Q: What does r2SCAN give for a neutral Al-on-Ag antisite in AgAlSnSe4 (Imma) (28-atom cell)?
A: The mean outward shift of the defect site's first shell of neighbours is -0.154 Å and the largest shift of a host atom is 0.186 Å.

Q: What does r2SCAN give for a neutral vacant Br site (Va_Br) in hexagonal lanthanum bromide (P63/m) (24-atom cell)?
A: The mean outward shift of the defect site's first shell of neighbours is -0.040 Å and the largest shift of a host atom is 0.265 Å.

Q: What does r2SCAN give for a neutral Sb vacancy (site 2 of 2) in CsKMg2Sb2 (P4mm) (24-atom cell)?
A: The mean outward shift of the defect site's first shell of neighbours is -0.065 Å and the largest shift of a host atom is 0.149 Å.

Task: estimate the r2SCAN result for a neutral vacant Pt site (Va_Pt) (site 1 of 5) in Mg3Pt12Bi (P4/mmm) (32-atom cell).
Answer: mean outward shift of the defect site's first shell of neighbours -0.022 Å and largest shift of a host atom 0.082 Å

Q: What does r2SCAN give for a neutral Mn vacancy (site 2 of 2) in Mn3Si2Te6 (P-31c) (44-atom cell) (remark: not the ground state)?
A: The mean outward shift of the defect site's first shell of neighbours is 0.111 Å and the largest shift of a host atom is 0.431 Å.

Task: estimate the r2SCAN result for a neutral Co-on-Ga antisite defect (Co_Ga) (9-fold site) in Zr3Co2Ga4 (P-6) (27-atom cell).
Answer: mean outward shift of the defect site's first shell of neighbours -0.088 Å and largest shift of a host atom 0.127 Å

Q: What does r2SCAN give for a neutral Pd-on-Al antisite defect (Pd_Al) (14-fold site) in Pd4CuAl3 (P4/mmm) (32-atom cell)?
A: The mean outward shift of the defect site's first shell of neighbours is 0.041 Å and the largest shift of a host atom is 0.097 Å.

Task: estimate the r2SCAN result for a neutral Ag vacancy (site 3 of 4) in Ag2In (P-6m2) (48-atom cell).
Answer: mean outward shift of the defect site's first shell of neighbours -0.035 Å and largest shift of a host atom 0.075 Å

Q: What does HSE06 give for a neutral vacant Te site (Va_Te) (next to 2 Zn) in Cd2SnZn2Te5 (Cm) (30-atom cell)?
A: The mean outward shift of the defect site's first shell of neighbours is -0.059 Å and the largest shift of a host atom is 2.707 Å.

Q: What does r2SCAN give for a neutral O vacancy (2-fold site) in BaTa2O6 (P4/mmm) (36-atom cell)?
A: The mean outward shift of the defect site's first shell of neighbours is 0.082 Å and the largest shift of a host atom is 0.082 Å.

Q: What does PBEsol give for a neutral vacant Ba site (Va_Ba) (12-fold site) in Ba6RhSb2 (P31m) (27-atom cell)?
A: The mean outward shift of the defect site's first shell of neighbours is -0.033 Å and the largest shift of a host atom is 0.673 Å.

Task: estimate the r2SCAN result for a neutral vacant vanadium site (Va_V) (site 3 of 4) in V15Ru (Pm-3m) (32-atom cell).
Answer: mean outward shift of the defect site's first shell of neighbours -0.135 Å and largest shift of a host atom 0.136 Å

Q: What does PBEsol give for a neutral Al-on-Ge antisite defect (Al_Ge) in CaAl3Ge (P1) (25-atom cell)?
A: The mean outward shift of the defect site's first shell of neighbours is 0.007 Å and the largest shift of a host atom is 0.032 Å.

Q: What does r2SCAN give for a neutral vacant W site (Va_W) in WPd2 (Immm) (27-atom cell)?
A: The mean outward shift of the defect site's first shell of neighbours is 0.004 Å and the largest shift of a host atom is 0.068 Å.

Task: estimate the r2SCAN result for a neutral vacant Fe site (Va_Fe) in Ba2TiFeO6 (Fm-3m) (40-atom cell).
Answer: mean outward shift of the defect site's first shell of neighbours 0.182 Å and largest shift of a host atom 0.182 Å

Task: estimate the r2SCAN+D3(BJ) result for a neutral S-on-W antisite defect (S_W) in ordered W0.5Mo0.5S2 (P-6m2) (24-atom cell).
Answer: mean outward shift of the defect site's first shell of neighbours 0.025 Å and largest shift of a host atom 0.069 Å

Q: What does r2SCAN give for a neutral Zr-on-Ru antisite defect (Zr_Ru) in ZrNbRu2 (Fm-3m) (32-atom cell)?
A: The mean outward shift of the defect site's first shell of neighbours is 0.021 Å and the largest shift of a host atom is 0.046 Å.

Q: What does r2SCAN give for a neutral vacant Ti site (Va_Ti) in Ti2Pt9In (P4/mmm) (24-atom cell)?
A: The mean outward shift of the defect site's first shell of neighbours is -0.016 Å and the largest shift of a host atom is 0.116 Å.

Q: What does r2SCAN give for a neutral N vacancy (next to 6 Hf) in ScHf3N4 (Pm-3m) (32-atom cell)?
A: The mean outward shift of the defect site's first shell of neighbours is 0.007 Å and the largest shift of a host atom is 0.020 Å.

Q: What does r2SCAN give for a neutral vacant Zr site (Va_Zr) (site 3 of 4) in Zr8Ga4CN3 (P-3m1) (48-atom cell)?
A: The mean outward shift of the defect site's first shell of neighbours is 0.125 Å and the largest shift of a host atom is 0.129 Å.

Q: What does rVV10 give for a neutral vacant Te site (Va_Te) in MnTe2 (manganese ditelluride) (Cmcm) (24-atom cell)?
A: The mean outward shift of the defect site's first shell of neighbours is 0.405 Å and the largest shift of a host atom is 1.522 Å.

Task: estimate the rVV10 result for a neutral W-on-Mo antisite defect (W_Mo) (site 1 of 2) in WMo2VS8 (P3m1) (36-atom cell).
Answer: mean outward shift of the defect site's first shell of neighbours -0.002 Å and largest shift of a host atom 0.005 Å

Q: What does r2SCAN give for a neutral vacant Nb site (Va_Nb) in NbCuIn2 (P4/mmm) (32-atom cell)?
A: The mean outward shift of the defect site's first shell of neighbours is -0.033 Å and the largest shift of a host atom is 0.139 Å.

Q: What does r2SCAN give for a neutral Cd vacancy (site 3 of 7) in Cd7S2Te5 (R3m) (42-atom cell)?
A: The mean outward shift of the defect site's first shell of neighbours is -0.292 Å and the largest shift of a host atom is 0.297 Å.

Q: What does r2SCAN give for a neutral vacant Au site (Va_Au) (site 5 of 5) in Au5In6Sb4 (P1) (30-atom cell)?
A: The mean outward shift of the defect site's first shell of neighbours is -0.146 Å and the largest shift of a host atom is 0.350 Å.

Q: What does r2SCAN give for a neutral Rh-on-Ti antisite defect (Rh_Ti) in TiIrRhGa (I-4m2) (32-atom cell)?
A: The mean outward shift of the defect site's first shell of neighbours is -0.013 Å and the largest shift of a host atom is 0.098 Å.

Task: estimate the r2SCAN result for a neutral vacant Mo site (Va_Mo) in VMoMn4 (F-43m) (24-atom cell).
Answer: mean outward shift of the defect site's first shell of neighbours -0.053 Å and largest shift of a host atom 0.098 Å

Task: estimate the r2SCAN result for a neutral vacant Sn site (Va_Sn) in CaCuSn (Pnma) (24-atom cell).
Answer: mean outward shift of the defect site's first shell of neighbours 0.042 Å and largest shift of a host atom 0.283 Å

Task: estimate the r2SCAN result for a neutral Ga vacancy in Al3GaSb3As (R3m) (32-atom cell).
Answer: mean outward shift of the defect site's first shell of neighbours -0.176 Å and largest shift of a host atom 0.229 Å

Task: estimate the r2SCAN result for a neutral Zr-on-Hf antisite defect (Zr_Hf) (next to 1 C and 5 N) in HfZrCN (P4mm) (48-atom cell).
Answer: mean outward shift of the defect site's first shell of neighbours 0.033 Å and largest shift of a host atom 0.037 Å

Task: estimate the r2SCAN result for a neutral Si vacancy (site 2 of 5) in Sn2Si5 (C2/m) (42-atom cell).
Answer: mean outward shift of the defect site's first shell of neighbours -0.536 Å and largest shift of a host atom 1.770 Å

Q: What does r2SCAN give for a neutral vacant Pd site (Va_Pd) (next to 6 Ag, 4 Pd and 2 Sn) in Pd6Ag5Sn (P2/m) (24-atom cell)?
A: The mean outward shift of the defect site's first shell of neighbours is -0.036 Å and the largest shift of a host atom is 0.103 Å.